Calculated properties

tetragonal RbCrCl3 (P4/mbm) (u: 3.9, double counting: following, kelvin: 600) was studied in PBEsol+DMFT at 600 K with U = 3.9 eV, where its magnetic-ion share of the DMFT DOS at the gap edge where that share is smaller (0 if gapless or if a wide band sets the gap) equals 78 %.
monoclinic Cr3O4(OH)F (Cm) (double counting: following, kelvin: 600) was studied in PBEsol+DMFT at 600 K, where its magnetic-ion share of the DMFT DOS at the gap edge where that share is smaller (0 if gapless or if a wide band sets the gap) equals 0.0 % and its DMFT lasting moment m averaged over the Cr sites equals 2.6 μB.
Within PBEsol+DMFT at 600 K, rhombohedral Mn5O8 (R-3m) (double counting: following, kelvin: 600) is found to have a magnetic-ion share of the DMFT DOS at the gap edge where that share is smaller (0 if gapless or if a wide band sets the gap) of 63 %.
tetragonal RbMn2AsPo (I4mm) (double counting: following, kelvin: 600) was studied in PBEsol+DMFT at 600 K, where its magnetic-ion share of the DMFT DOS at the gap edge where that share is smaller (0 if gapless or if a wide band sets the gap) equals 0.0 %.
Within PBEsol+DMFT at 600 K with a fixed double counting, orthorhombic MnRhSi (Pnma) is found to have a magnetic-ion share of the DMFT DOS at the gap edge where that share is smaller (0 if gapless or if a wide band sets the gap) of 0.0 % and a DMFT lasting moment m averaged over the Mn sites of 3.4 μB.
Within PBEsol+DMFT at 300 K, hexagonal barium cobaltite (double counting: following, kelvin: 300) is found to have a magnetic-ion share of the DMFT DOS at the gap edge where that share is smaller (0 if gapless or if a wide band sets the gap) of 0.0 %.
rhombohedral LaCo (R-3m) (double counting: fixed, kelvin: 600) was studied in PBEsol+DMFT at 600 K with a fixed double counting, where its magnetic-ion share of the DMFT DOS at the gap edge where that share is smaller (0 if gapless or if a wide band sets the gap) equals 0.0 %.
Within PBEsol+DMFT at 600 K, CoFe2O4 (Imma) (double counting: following, kelvin: 600) is found to have a magnetic-ion share of the DMFT DOS at the gap edge where that share is smaller (0 if gapless or if a wide band sets the gap) of 31 %.
rhombohedral Ti2Fe2Co2InSn (R-3m) (double counting: fixed, kelvin: 600) was studied in PBEsol+DMFT at 600 K with a fixed double counting, where its magnetic-ion share of the DMFT DOS at the gap edge where that share is smaller (0 if gapless or if a wide band sets the gap) equals 0.0 %.
MnCrGeO6 (P42nm) (double counting: following, kelvin: 600) was studied in PBEsol+DMFT at 600 K with no U on the anions, where its magnetic-ion share of the DMFT DOS at the gap edge where that share is smaller (0 if gapless or if a wide band sets the gap) equals 0.0 %.
Within PBEsol+DMFT at 600 K with a fixed double counting, monoclinic Na11Zr8Ti2S24 (C2/m) (double counting: fixed, kelvin: 600) is found to have a magnetic-ion share of the DMFT DOS at the gap edge where that share is smaller (0 if gapless or if a wide band sets the gap) of 0.0 %.
Within PBEsol+DMFT at 600 K with J = 0.4 eV and a fixed double counting, cubic Y6Co6Ni16Al (Fm-3m) (j: 0.4, double counting: fixed, kelvin: 600) is found to have a magnetic-ion share of the DMFT DOS at the gap edge where that share is smaller (0 if gapless or if a wide band sets the gap) of 0.0 %.